## TiTaGe2Si2 (space group F222)
r²SCAN results
lattice parameter a: 4.900 Å
unit cell dimension b: 8.505 Å
cell length c: 8.680 Å
crystal density: 7.899 g/cm³
⟨d$_{NN}$⟩: 2.573 Å
avg. distance from Ta to its 10 NNs: 2.749 Å

## InGaSe2 (space group P-6m2), Ge substituting for Ga, 25% Ge
PBE+D3(BJ) results
lattice parameter a: 3.935 Å
cell length c: 16.25 Å
mean dopant–neighbour distance over the 4 closest atoms: 2.526 Å
ΔV$_{atom}$/V$_{atom}$: 1.348 %

## PtSe2, As substituting for Se in a sheet, 1 in 24
PBEsol results
lattice parameter a: 3.711 Å
thickness d from the bottommost to the topmost atom: 2.640 Å
mean dopant–neighbour distance over the 3 closest atoms: 2.447 Å
relative change in area per atom: 0.652 %

## ordered In$_{0.5}$Al$_{0.5}$N (space group P3m1, trigonal)
PBEsol results
lattice parameter a: 3.318 Å
cell length c: 16.25 Å